First-principles data

BeB2N2 (space group P3m1, trigonal) by r²SCAN => mass density 3.01 g/cm^3, cohesive energy E_c 5.81 eV/atom
cadmium metagermanate ilmenite by r²SCAN => mass density 6.83 g/cm^3, energy above the convex hull of competing phases 10 meV/atom, cohesive energy E_c 4.33 eV/atom; vs lab value: CdGeO3 (diopside type, C2/c): density = 5.7 g/cm³ (direct density measurement)
bismuth phosphate (BiPO4) (space group P2_1/m, monoclinic) by r2SCAN+rVV10 => mass density 6.34 g/cm^3, energy above the convex hull of competing phases 10 meV/atom, cohesive energy E_c 5.06 eV/atom; vs lab value: density = 6.323 g/cm³
ThRhP (space group P-6m2) by r²SCAN => mass density 10.27 g/cm^3, cohesive energy E_c 6.37 eV/atom, Fermi-level density of states 0.309 per eV per atom